DFT results

We ran DFT (PBEsol) on bcc Fe (Im-3m) and found that its electronic DOS in a window of about ±0.2 eV centered on the Fermi energy is 0.941 states/eV per atom, its average v_F is 4.129 10⁵ m/s, its spin polarisation near the Fermi level is 46.48 %, its polycrystalline shear modulus in the Voigt-Reuss-Hill approximation is 102.0 GPa, its Young's modulus (Voigt–Reuss–Hill average) is 264.7 GPa and its elastic tensor component C11 is 313.2 GPa. Experimentally, it has a shear modulus of 81.6 GPa (293 K), a Young's modulus of 200 GPa (bcc, average) and a C11 of 233.1 GPa (single crystal, 300 K).
When trigonal NbMoS2Se2 (P3m1) is calculated with DFT-LDA, the electronic DOS in a window of about ±0.2 eV centered on the Fermi energy is 0.462 states/eV per atom.
We ran GFN1-xTB (tight binding) on hexagonal NbMoS4 (P-6m2) and found that its electronic DOS in a window of about ±0.2 eV centered on the Fermi energy is 0.743 states/eV per atom.
We ran DFT-LDA on C15 TaV2 and found that its electronic DOS in a window of about ±0.2 eV centered on the Fermi energy is 1.296 states/eV per atom.